| formula | symmetry | theory | C$_{44}$ [GPa] | ν$_{VRH}$ | polycrystalline longitudinal sound velocity [km/s] | v$_t$ (polycrystal) [km/s] | Debye temperature from elastic wave velocities [K] |
|---|---|---|---|---|---|---|---|
| AgAsLi$_2$S$_4$ | I$\bar{4}$2m | PET-OMat-S (machine-learned potential) | 16.41 | 0.321 | 4.203 | 2.158 | 259.4 |
| AlMoNbNi | F$\bar{4}$3m | PBEsol | 66.45 | 0.353 | 5.902 | 2.815 | 386.9 |